ωB97M-V//ωB97X-D3(BJ) gives the gas-phase dissociation Ti(NMe2)3(SMe)⁺ → Ti(NMe2)3⁺ + SMe (remark: not checked against measurements) a dissociation energy at 0 K of 1.82 eV.
ωB97M-V//ωB97X-D3(BJ) predicts that the gas-phase dissociation TeH(OtBu)⁺ → Te(OtBu)⁺ + H (remark: not checked against measurements; the ion is at best metastable) has a dissociation energy at 0 K of 2.56 eV.
ωB97M-V//ωB97X-D3(BJ) predicts that the gas-phase dissociation ScH(NMe2)2⁺ → ScH(NMe2) + NMe2⁺ (rearranged) (remark: not checked against measurements) has a dissociation energy at 0 K of 2.15 eV.
ωB97M-V//ωB97X-D3(BJ) gives the gas-phase dissociation BMe2(OPh)⁺ → BMe(OPh) + CH3⁺ (remark: not checked against measurements) a dissociation energy at 0 K of 5.99 eV.
ωB97M-V//ωB97X-D3(BJ) gives the gas-phase dissociation NbCl5(thf)⁻ → NbCl4(thf) + Cl⁻ (thf: tetrahydrofuran) (remark: not checked against measurements) a dissociation energy at 0 K of 2.21 eV.
ωB97M-V//ωB97X-D3(BJ) predicts that the gas-phase dissociation Y(NH2)(NEtMe)2⁺ (rearranged) → Y(NEtMe)2 + NH2⁺ (remark: not checked against measurements) has a dissociation energy at 0 K of 8.62 eV.
ωB97M-V//ωB97X-D3(BJ) predicts that the gas-phase dissociation YCp2(SH)⁻ → YCp2 + SH⁻ (remark: not checked against measurements) has a dissociation energy at 0 K of 2.40 eV.
ωB97M-V//ωB97X-D3(BJ) predicts that the gas-phase dissociation Se(NHMe)(NEtMe)⁻ (in loosely held pieces) → Se(NHMe) + NEtMe⁻ (remark: not checked against measurements; the ion is at best metastable) has a dissociation energy at 0 K of 1.11 eV.
ωB97M-V//ωB97X-D3(BJ) predicts that the gas-phase dissociation LaCl2(OtBu)⁻ → LaCl(OtBu) + Cl⁻ (remark: not checked against measurements) has a dissociation energy at 0 K of 2.74 eV.
ωB97M-V//ωB97X-D3(BJ) gives the gas-phase dissociation InMe2(iPr-amd)⁺ → InMe(iPr-amd) + CH3⁺ (iPr-amd: N,N'-diisopropylacetamidinato) (remark: not checked against measurements) a dissociation energy at 0 K of 5.54 eV.
ωB97M-V//ωB97X-D3(BJ) predicts that the gas-phase dissociation Cr(C2Me2)(CO)4⁺ → Cr(C2Me2)(CO)3 + CO⁺ (C2Me2: 2-butyne) (remark: not checked against measurements; far from the other functionals; a ground state's spin is unsure) has a dissociation energy at 0 K of 8.74 eV.
ωB97M-V//ωB97X-D3(BJ) predicts that the gas-phase dissociation Cr(CO)4(CNMe)⁻ → Cr(CO)4⁻ + CNMe (CNMe: methyl isocyanide) (remark: not checked against measurements) has a dissociation energy at 0 K of 1.56 eV.
ωB97M-V//ωB97X-D3(BJ) predicts that the reaction WF5(NiPr2)⁺(g) → WF5⁺(g) + NiPr2(g) (remark: not checked against measurements; the ion is at best metastable) has a dissociation energy at 0 K of 3.21 eV.
ωB97M-V//ωB97X-D3(BJ) gives the gas-phase dissociation Hf(NMe2)⁺ → Hf + NMe2⁺ (rearranged) (remark: not checked against measurements; an atom's spin-orbit lowering may be too small) a dissociation energy at 0 K of 3.73 eV.
ωB97M-V//ωB97X-D3(BJ) predicts that the gas-phase dissociation Hf(NMe2)3(OSiH3)⁻ → Hf(NMe2)2(OSiH3)⁻ + NMe2 (remark: not checked against measurements; the ion is at best metastable) has a dissociation energy at 0 K of 3.17 eV.
ωB97M-V//ωB97X-D3(BJ) gives the gas-phase dissociation Y(allyl)3⁻ → Y(allyl)2⁻ + allyl (remark: not checked against measurements; a ground state's spin is unsure) a dissociation energy at 0 K of 2.87 eV.
ωB97M-V//ωB97X-D3(BJ) predicts that the gas-phase dissociation Co(CO)2(NO)(py)⁺ → Co(CO)2(NO)⁺ + pyridine (py: pyridine) (remark: not checked against measurements; spin-contaminated) has a dissociation energy at 0 K of 1.95 eV.
ωB97M-V//ωB97X-D3(BJ) predicts that the gas-phase dissociation SePhCl⁻ → SeCl⁻ + Ph (remark: not checked against measurements) has a dissociation energy at 0 K of 2.40 eV.
ωB97M-V//ωB97X-D3(BJ) gives the gas-phase dissociation SbH2(NEt2)⁻ → SbH2⁻ + NEt2 (remark: not checked against measurements; the ion is at best metastable) a dissociation energy at 0 K of 0.40 eV.
ωB97M-V//ωB97X-D3(BJ) predicts that the gas-phase dissociation CoCp(CO)(thf)⁺ → CoCp(thf)⁺ + CO (thf: tetrahydrofuran) (remark: not checked against measurements) has a dissociation energy at 0 K of 0.91 eV.
ωB97M-V//ωB97X-D3(BJ) gives the gas-phase dissociation La(SiMe3)Cl2⁻ (rearranged) → La(SiMe3)Cl⁻ + Cl (remark: not checked against measurements) a dissociation energy at 0 K of 5.59 eV.
ωB97M-V//ωB97X-D3(BJ) gives the gas-phase dissociation WCl5(NEt2)⁻ → WCl4(NEt2)⁻ + Cl (remark: not checked against measurements; far from the other functionals) a dissociation energy at 0 K of 2.85 eV.
ωB97M-V//ωB97X-D3(BJ) gives the gas-phase dissociation Hf(allyl)(NMe2)3⁻ → Hf(allyl)(NMe2)2⁻ + NMe2 (remark: not checked against measurements) a dissociation energy at 0 K of 3.23 eV.
ωB97M-V//ωB97X-D3(BJ) predicts that the gas-phase dissociation TiH(vinyl)3⁺ (rearranged) → TiH(vinyl)2⁺ + C2H3 (remark: not checked against measurements) has a dissociation energy at 0 K of 3.97 eV.
ωB97M-V//ωB97X-D3(BJ) gives the gas-phase dissociation ScCl2(NHtBu)⁺ (rearranged) → ScCl(NHtBu)⁺ + Cl (remark: not checked against measurements) a dissociation energy at 0 K of 2.83 eV.
ωB97M-V//ωB97X-D3(BJ) predicts that the gas-phase dissociation VCl3(NEt2)⁺ → VCl3 + NEt2⁺ (rearranged) (remark: not checked against measurements; the double hybrid and the other functionals disagree; the ion is at best metastable) has a dissociation energy at 0 K of -0.77 eV.
ωB97M-V//ωB97X-D3(BJ) gives the gas-phase dissociation NbCl5(PMe3)⁻ → NbCl5⁻ + PMe3 (remark: not checked against measurements; far from the other functionals) a dissociation energy at 0 K of 0.95 eV.
ωB97M-V//ωB97X-D3(BJ) predicts that the gas-phase dissociation BCl2(iPr-amd)⁻ → BCl(iPr-amd) + Cl⁻ (iPr-amd: N,N'-diisopropylacetamidinato) (remark: not checked against measurements) has a dissociation energy at 0 K of 1.04 eV.
ωB97M-V//ωB97X-D3(BJ) predicts that gas-phase CO elimination from Cr(C6H6)(CO)3⁻ yielding Cr(C6H6)(CO)2⁻ (remark: not checked against measurements; the double hybrid and the other functionals disagree; the ion is at best metastable; a dipole-bound anion wouldn't show in this basis) has a dissociation energy at 0 K of 0.99 eV.
ωB97M-V//ωB97X-D3(BJ) gives the gas-phase dissociation V(NtBu)Br3⁻ → V(NtBu)Br2 + Br⁻ (remark: not checked against measurements; the double hybrid and the other functionals disagree) a dissociation energy at 0 K of 2.54 eV.